DFT-HSE06 predicts that ErCoC (space group P42/mmc) has a magnetic moment of 1.54 μB per atom. DFT-r2SCAN gives a (100) thin film of RhPt5 (thickness ≈ 10 Å, Ni substituted for the outermost Pt) a magnetic moment of 0.70 μB per atom. LDA+U gives MnFe2F8 (space group I-42m, tetragonal) (remark: not the ground state) a magnetic moment of 1.36 μB per atom. rVV10 predicts that a sheet of Co2TeO3Cl2 (space group P21/m) (2 layers) has a magnetic moment of 0.75 μB per atom. WC gives the ErPt(100) surface (space group Pnma, orthorhombic) (t_film = 3.5 Å) a magnetic moment of 1.22 μB per atom. DFT-r2SCAN gives the (11-20) surface of FeCo3Ni2 (space group P3m1) (3.7 Å film) a magnetic moment of 1.76 μB per atom. TM gives a free-standing 2D crystal of TiCr3Te8 (space group R-3m, rhombohedral) (2L) a magnetic moment of 0.65 μB per atom. DFT (LDA) predicts that Fe6ZrGe4 (space group R-3m, rhombohedral) (remark: not the ground state) has a magnetic moment of 1.32 μB per atom. DFT-r2SCAN predicts that the Fe5Ga(100) surface (space group C2/m, monoclinic) (t_film = 10.3 Å) has a magnetic moment of 2.23 μB per atom. PBEsol+SOC predicts that UCuSb2 (space group P4/nmm, tetragonal) has a magnetic moment of 0.46 μB per atom. DFT-r2SCAN predicts that FeCo4Pd5PtCu (space group Pm) has a magnetic moment of 1.13 μB per atom. DFT-HSE06 predicts that FePd8Cu2 (space group C2/m, monoclinic) has a magnetic moment of 0.53 μB per atom. DFT-r2SCAN predicts that Sn2NiF6 (space group P-3, trigonal) has a magnetic moment of 0.22 μB per atom. DFT-PBEsol gives the Rh4Ni3Ge(100) surface (space group I4/mmm, tetragonal) (t_film = 7.6 Å) a magnetic moment of 0.21 μB per atom. DFT-r2SCAN gives the CoNiGe(10-10) surface (space group P-62m, hexagonal) (t_film = 5.7 Å) a magnetic moment of 0.61 μB per atom. DFT-PBEsol predicts that the FeCo2(110) surface (space group C2/m, monoclinic) (t_film = 13.6 Å) has a magnetic moment of 2.05 μB per atom. DFT-r2SCAN predicts that V4Co3Os (space group Im-3m, cubic) has a magnetic moment of 0.83 μB per atom. DFT-r2SCAN gives Co3GaAlIn2 (space group C2/m, monoclinic) a magnetic moment of 0.21 μB per atom. DFT-r2SCAN gives scheelite-type EuMoO4 a magnetic moment of 1.17 μB per atom. DFT-r2SCAN gives the CrSbSe(001) surface (space group P213, cubic) (t_film = 6.3 Å) a magnetic moment of 1.00 μB per atom. DFT-r2SCAN predicts that the V3Fe2(110) surface (space group P4/mmm, tetragonal) (t_film = 4.1 Å) (remark: doubtful) has a magnetic moment of 0.22 μB per atom. DFT-PBEsol gives Ir3Co4 (space group P-1, triclinic) a magnetic moment of 0.61 μB per atom. DFT-HSE06 gives the Ni3Cu(010) surface (space group C2/m, monoclinic) (t_film = 3.7 Å) (remark: doubtful: the run may have ended in a false, metastable or unconverged electronic or spin state) a magnetic moment of 0.68 μB per atom. DFT-r2SCAN predicts that Fe5CoPt4 (space group Pmmm) has a magnetic moment of 1.91 μB per atom.